| Crystal | Space group | Method | C_abs/V of a small sphere in water (400–700 nm) [μm²/μm³] | C_abs/V of a small sphere in water (700–1350 nm) [μm²/μm³] |
|---|---|---|---|---|
| tetragonal ScZr2In | No. 139 | r2SCAN meta-GGA | 15 | 4.5 |
| tetragonal Ba2SrCaAg | No. 123 | r2SCAN meta-GGA | 62 | 7.4 |
| tetragonal Nb5Ga2Sb | No. 140 | r2SCAN meta-GGA | 12 | 5.0 |
| monoclinic La2Ta3Si4 | No. 14 | r2SCAN meta-GGA | 13 | 4.7 |
| tetragonal ScZrCr4 | No. 119 | r2SCAN meta-GGA | 13 | 5.4 |
| orthorhombic Ta2Ni5 | No. 72 | r2SCAN meta-GGA | 10 | 3.5 |
| tetragonal Pd6ZnAs | No. 123 | r2SCAN meta-GGA | 11 | 3.1 |
| orthorhombic LaNi5Ge2 | No. 71 | r2SCAN meta-GGA | 20 | 4.5 |
| orthorhombic Mg5HfIn6 | No. 71 | r2SCAN meta-GGA | 9.8 | 3.0 |
| monoclinic Sr2CuAsN | No. 11 | r2SCAN meta-GGA | 15 | 5.4 |
| rhombohedral Sc4Ag2ZnGa | No. 166 | r2SCAN meta-GGA | 20 | 9.8 |
| tetragonal Sc2MgRh4Ga | No. 123 | r2SCAN meta-GGA | 19 | 5.0 |
| SrPd4Pt2 | I4/mmm | r2SCAN meta-GGA | 20 | 5.5 |
| rhombohedral Sc2VCo3 | No. 166 | r2SCAN meta-GGA | 11 | 4.2 |
| tetragonal BaZn2Ga2 | No. 129 | r2SCAN meta-GGA | 16 | 6.4 |
| tetragonal UFe2Si2 | No. 139 | r2SCAN meta-GGA | 17 | 5.9 |
| orthorhombic Sc4SnGeC | No. 63 | r2SCAN meta-GGA | 14 | 3.9 |
| orthorhombic SrYAl | No. 63 | r2SCAN meta-GGA | 31 | 7.9 |
| tetragonal SrPt2Ga2 | No. 129 | r2SCAN meta-GGA | 27 | 4.9 |
| tetragonal Zr2TiZnC | No. 123 | r2SCAN meta-GGA | 12 | 4.3 |
| tetragonal RhAu3Zn4 | No. 123 | r2SCAN meta-GGA | 22 | 2.5 |
| Y2AsP | P4/mmm | r2SCAN meta-GGA | 12 | 3.8 |
| CaIn2SnTe4 | P2/m | r2SCAN+rVV10 | 13 | 6.4 |
| tetragonal NiPdCu6 | No. 123 | r2SCAN meta-GGA | 20 | 4.4 |